Formula, Space group, System, Theory, Density of states within about 0.2 eV of the Fermi energy [states/eV per atom]
Al4NiPdRu4, No. 38, "uniaxial [001] strain of -1.5%, laterally clamped", rev-vdW-DF2, 1.040